Relaxed structures from a DFT study of the gas-phase abstraction Ir(Me-amd)(CO)2 + O → Ir(CH3NC(CH3)NCH2)(CO)2 + OH; Me-amd: N,N'-dimethylacetamidinate

They can include metastable forms and fragments. Learned potentials proposed many of the starting structures.

The products' complex (6 C, 9 H, 1 Ir, 2 N and 3 O atoms, triplet), relaxed in ωB97X-D3(BJ):
21
pbc="F F F"
Ir 0.029 0.253 -1.538
C -1.584 -1.688 0.424
H -1.468 -2.255 1.362
H -1.895 -2.395 -0.359
H -2.385 -0.94 0.558
N -0.352 -1.049 0.027
C 0.488 -0.436 0.868
C 0.598 -0.614 2.345
H 0.236 0.292 2.858
H 1.65 -0.767 2.633
H 0.011 -1.473 2.693
N 1.226 0.438 0.162
C 2.183 1.264 0.616
H 2.464 1.268 1.671
H 2.666 1.936 -0.093
H -1.681 2.15 -1.091
C -1.125 -0.393 -2.868
O -1.854 -0.809 -3.644
C 0.814 1.49 -2.722
O 1.319 2.261 -3.397
O -1.34 1.468 -0.503

The reactants' complex (6 C, 9 H, 1 Ir, 2 N and 3 O atoms, triplet), relaxed in ωB97X-D3(BJ):
21
pbc="F F F"
Ir -0.163 -1.464 -0.738
C -2.32 0.46 0.71
H -2.415 1.098 1.603
H -3.077 -0.334 0.788
H -2.548 1.068 -0.183
N -1.01 -0.145 0.625
C 0.131 0.523 0.767
C 0.262 1.927 1.268
H -0.553 2.183 1.957
H 1.223 2.076 1.779
H 0.218 2.613 0.407
N 1.133 -0.226 0.312
C 2.445 0.293 -0.003
H 3.142 -0.547 -0.137
H 2.437 0.887 -0.934
H 2.837 0.924 0.811
C 1.017 -2.585 -1.695
O 1.762 -3.235 -2.266
C -1.646 -2.485 -1.307
O -2.568 -3.073 -1.636
O -0.307 0.042 -2.128
